Crystal, Space group, Case, Functional, Remark, Formation enthalpy [eV]
Ca2RhPt3Ga4, P-4m2, "neutral C interstitial, 30-atom cell, from the pure elements", HSE06, doubtful: it includes the strain energy of another functional's geometry, 3.31
Y₄As₃Sb, No. 65, "neutral vacancy on the Y sublattice (next to 4 As and 2 Sb), 32-atom supercell, referenced to the pure elements", r2SCAN+SOC, doubtful: it includes the strain energy of another functional's geometry, 6.03
CdHgZn3Te5, P1, "neutral Hg interstitial, 30-atom cell, from the pure elements", r2SCAN, -, 1.85
Cd₃Zn₂Se₄Te, No. 44, "neutral vacancy on the Cd sublattice (next to 2 Se and 2 Te), 30-atom supercell, referenced to the pure elements", HSE06, doubtful: it includes the strain energy of another functional's geometry, 2.45
RhPd2In4, I4/mmm, "neutral Rh-on-In antisite, 28-atom cell, from the pure elements", PET-OMat-S (machine-learned potential), -, 0.56
Ru₄FeAl₅, No. 123, "neutral antisite Al on the Ru sublattice (8-fold site), 40-atom supercell, referenced to the pure elements", r2SCAN, doubtful, -0.30
AgCuNiSn, R-3m, "neutral Sn vacancy (next to 6 Cu and 2 Ni), 32-atom cell, from the pure elements", r2SCAN+rVV10, doubtful, 0.56
Sr₃Zn₃Al, No. 2, "neutral vacancy on the Zn sublattice (next to 1 Al and 1 Zn), 28-atom supercell, referenced to the pure elements", r2SCAN+D4, -, 0.80